Formula	Symmetry	System	Method	Remark	Surface energy σ [J/m^2]
Ba3IrN3(0001) surface	#176	-	r²SCAN+rVV10	-	0.64
Hg2ZnTe3	Imm2	(130) surface	r²SCAN+rVV10	-	0.32
GeSb3Te6(10-11) surface	#146	-	r²SCAN+rVV10	perhaps lowered by a distortion	0.27
K3Cd2SbO6(1 3 1) surface	#12	-	DFT (r2SCAN)	-	0.55
Ba2Sr2CaTi5O15	Amm2	(011) surface	DFT (r2SCAN)	-	1.19
Li2BaMg2Ge2(01-15) surface	#166	-	r²SCAN+rVV10	-	0.81
CrB-type calcium monosilicide(0 1 0) surface	-	-	DFT (r2SCAN)	-	0.55
Gd6FeBi2(11-20) surface	#189	-	DFT (r2SCAN)	-	0.87
DyZn5	P6/mmm	(11-21) surface	DFT (r2SCAN)	-	1.26
HoIn3(2 2 1) surface	#221	-	DFT (r2SCAN)	-	0.87
BaSc2F8	C2/m	(11-1) surface	DFT (r2SCAN)	-	0.49
LaAg4Si2(0 4 1) surface	#65	-	DFT (r2SCAN)	-	1.05
Mg2HgSe3(3 1 0) surface	#36	-	DFT (r2SCAN)	-	0.37
CaZn10Al2	Fmmm	(101) surface	DFT (r2SCAN)	-	0.93
CaIn5O8(01-15) surface	#166	-	DFT (r2SCAN)	perhaps lowered by a distortion	0.81
HoSe2	P4/nmm	(110) surface	r²SCAN+rVV10	-	0.68